Calculated properties

Calculations on a N atom occupying a S lattice site (site 1 of 2) in niobium sulfide Nb2S in C2/m, no. 12 (1 of 12 replaced) with r²SCAN yield a lattice parameter along the a axis of 13.77 Å, a lattice parameter b of 3.347 Å, a c-axis lattice parameter of 9.097 Å, a mean dopant–neighbour distance over the 6 closest atoms of 2.330 Å and a change in average atomic volume of -1.363 %. Calculations on RbSbF3Br in P-1 with SevenNet-l3i5 (machine-learned potential) yield an E_form of -2.26 eV per atom. Calculations on intermetallic Ti2Sn in P63/mmc, no. 194 with PBEsol+SOC (remark: doubtful: the average over energy may be far from the value at the Fermi level itself, and can even change the other way) yield a D(E) averaged from about 0.4 eV below to about 0.4 eV above EF of 0.957 states/eV per atom. With PET-OMat-S+D3(BJ) (machine-learned potential), we obtain for a Sn atom occupying a Te lattice site in beta-tellurium(VI) oxide (1 of 8 replaced) a ΔE_sub of 1.20 eV. Calculations on Sn3Si6C in Imm2, no. 44 with PET-MAD-S 1.6 (machine-learned potential) yield a θD from the mean sound velocity of 382.2 K. Calculations on the (100) face of NaHgPS4 in I-4, no. 82 (15.9 Å thick) with HSE (remark: doubtful: the cells may differ in a second way, such as a distortion that only some of them made, so their differences needn't come from the stated change) yield a CBM depth below vacuum of 2.90 eV. With GGA-PBEsol, we obtain for the (100) face of Tl2MnSiSe4 in I-42m, no. 121 (4.0 Å thick) (remark: not the ground state) a valence band maximum below the vacuum level of 4.85 eV. With HSE, we obtain for the (10-10) face of tantalum manganese germanide TaMnGe in P-62m, no. 189 (11.1 Å thick) (remark: doubtful) a WF of 4.24 eV. With r²SCAN, we obtain for a neutral C monovacancy in β-RbCO2 (supercell size: 32 atoms, reference: pure elements) a formation energy E_f of 3.43 eV. Calculations on the (100) surface of FeSO4 in Pmn21 (5.9 Å film) with HISS (remark: not the ground state) yield a computed band gap Eg of 5.69 eV. Calculations on a 2D sheet of zirconium tantalum sulfide Zr3TaS8 in R-3m, no. 166 (3 monolayers) with rVV10 yield a WF of 5.45 eV. With GGA-PBEsol, we obtain for the (010) surface of Mg2SiO4 in Fddd (7.0 Å film) a surface energy of 0.99 J/m².